At the DFT-r2SCAN level, a configurationally random alloy of Lu₀.₁₂₅Bi₀.₈₇₅VO₄ in I4₁/amd, #141 shows a volume per atom of 14.1 A^3/atom.
At the r2SCAN with HSE06 band edges level, K at the Ba position in BaCl₂·H₂O in Pnma, #62 (growth conditions giving the lowest defect formation energy) (remark: further charges may be stable) shows a formation energy with the Fermi level at midgap of -0.37 eV.
According to DFT-r2SCAN, one chromium and one zinc atom with their lattice sites swapped in spinel ZnCr₂Se₄ (charge: 0) has a formation energy of a close antisite pair of 1.94 eV.
According to DFT-r2SCAN, the (010) surface of Pt3B in Imm2 (ending in half a plane of PtB over Pt) has an E_vac − EF of 5.46 eV.
At the r2SCAN+rVV10 with HSE06 band edges level, a missing N atom in C₁₅H₁₅NO₈ in P1̄, #2 shows a number of unpaired electrons (q = 0) of 1 and a number of unpaired electrons (q = -1) of 0.00.
According to r2SCAN with HSE06 band edges, Li at the Ca position in calcium magnesium silicide in Pnma, #62 (growth conditions giving the lowest defect formation energy) has a charge-state 0 formation energy (EF at the VB maximum) of 0.40 eV and a charge-state -1 formation energy (EF at the VB maximum) of 0.40 eV.
At the r2SCAN with HSE06 band edges level, the Nd self-interstitial in neodymium oxychloride in P4/nmm, #129 shows a 0–0 transition energy for hole capture starting from charge state +2 of 3.60 eV, a relaxation energy for hole capture in charge state +2 of 0.80 eV, an average phonon energy for hole capture in charge state +2 of 42 meV, a S (Huang–Rhys, lower bound) for h⁺ capture at q = +2 of 19.1, a crossing-point barrier for nonradiative multiphonon hole capture by the center in charge state +2 of 2.46 eV and a vertical emission energy for radiative hole capture by the +2 state of 2.80 eV.
At the DFT-r2SCAN level, the (0001) dinickel germanide surface in P6₃/mmc, #194 (Ni termination above NiGe) shows an E_vac − EF of 4.68 eV.
According to DFT-HSE06, the P-Si pair (P_Si–Si_N) in β-silicon nitride (remark: some electrons of P_Si–Si_N(-3) may be the host's own; P_Si–Si_N can rearrange into a lower defect) has a net magnetic moment of the defect with charge -3 of 1 μ_B.
At the r2SCAN with HSE06 band edges level, P on O's site in tetragonal BaTiO3 in P4mm (site 1b at 0.5 0.5 0.04) (remark: further charges may be stable; By its imaginary polar vibration the perfect crystal would distort at 0 K, and these numbers are for the undistorted form) shows a (3+/-) defect level above the top of the valence band of 2.47 eV and a (3+/-) defect level below the bottom of the conduction band of 0.84 eV.
According to r2SCAN with HSE06 band edges, an interstitial H atom in SrMg₂N₂ in P3̄m1, #164 (growth conditions giving the lowest defect formation energy) (remark: further charges may be stable) has a formation energy with the Fermi level at midgap of 0.80 eV.
According to r2SCAN with HSE06 band edges, N on Sb's site in YNiSb in F-43m (in the growth that favours it most) has a charge-state 0 formation energy (EF at the VB maximum) of 4.67 eV.